Ti2Ir3Al [C2/m], (11-2) surface by DFT-r2SCAN -> surface energy 1.93 J/m²
Pd16 Sc6 Si7 [Fm-3m, no. 225] by DFT-r2SCAN -> bulk modulus 136 GPa
O4 Se6 Si5 [C2221, no. 20] by DFT-r2SCAN -> shear modulus 15 GPa, Young's modulus 28 GPa
(112)-oriented Ag1 Cd1 Li1 S4 Si1 surface [I-4, no. 82] by r2SCAN+rVV10 -> surface energy 0.67 J/m²
Al3 As1 S3 [C2221, no. 20], substitutional germanium impurity at the arsenic site by the study of a defect (r2SCAN+rVV10, against HSE06's band edges, with one trapped carrier's self-interaction removed) -> defect's formation energy in mid-gap, under the growth that favours it 1.15 eV
Fe1 La3 O6 [Cmc21, no. 36] by DFT-HSE06 -> volume 15.8 Å³ per atom
TlDy15O23(O2) [P1] by HSEsol -> volume 14.3 Å³ per atom
Ge3 Sb1 Te5 [P3m1, no. 156] by r2SCAN+rVV10 -> bulk modulus 36 GPa
Ag2 F6 Sn1 [P-31m, no. 162] by r2SCAN+rVV10 -> hole mass in the lightest direction 3.33 mₑ, hole mass in the heaviest direction 7.22 mₑ, distance from the holes' edge to the other spin's 0.00 eV, holes' distance to the next band at their edge 0.00 eV
Sb1 Sr1 Zr1 [P4/nmm, no. 129] by DFT-r2SCAN -> shear modulus 32 GPa, Young's modulus 81 GPa
Lu1 Pd1 Sc1 [I41/amd, no. 141] by DFT-r2SCAN -> formation energy -0.66 eV per atom
Ba5 K1 Nb8 O26 Tl1 [P2, no. 3] by DFT-r2SCAN -> share of the equilibrium shape on its main form of face 82 %, elongation of the equilibrium shape 1
(-111)-oriented Se8 V5 surface [P-1, no. 2] by DFT-PBEsol (remark: perhaps lowered by a distortion) -> surface energy 0.63 J/m²
KSrBiMoO6 [Pna21], (310) surface by DFT-r2SCAN -> surface energy 0.43 J/m²
(0001)-oriented Li2 Mg1 Ni3 O8 surface [R-3m, no. 166], spin-unpolarized by DFT-r2SCAN -> ionization potential 4.45 eV
GdScO2 [R-3m] by DFT-r2SCAN -> largest atomic moment 6.89 μB, magnetisation 0.00 T, lead of parallel spins over the best other order -75 meV per magnetic atom
As3 Cs1 In4 Se2 [P-4m2, no. 115] by r2SCAN+rVV10 -> formation energy -0.66 eV per atom
Hf1 N1 Ti1 [Pmn21, no. 31], neutral nitrogen monovacancy by DFT-r2SCAN -> change of the net moment by a vacancy 0.00 μB
Cu3 Mn1 Rb6 S8 Se4 Ta2 [Fddd, no. 70] by DFT-r2SCAN (remark: the magnetic order is undecided) -> largest atomic moment 4.08 μB, magnetisation 0.00 T, size of the spin polarisation at Fermi level 0.00 %
La3 N1 Sn1 [P63/mmc, no. 194] by DFT-r2SCAN -> bulk modulus 68 GPa
Na2CaMg(PO4)2 [P21/c] by DFT-r2SCAN -> density 3.16 g/cm³, cohesive energy 5.32 eV/atom [lab value: density 3.1 g/cm³ (brianite, synthetic)]
(001)-oriented Ba1 Sn1 Sr1 surface [Pnma, no. 62] by DFT-r2SCAN -> adsorption energy of whole NH3 in r2SCAN -0.71 eV
CoMnSnF6 [R3] by DFT-HSE06 -> theoretical band gap 4.71 eV
Al4 As4 Mg1 Te1 [P21, no. 4] by DFT-r2SCAN -> bulk modulus 65 GPa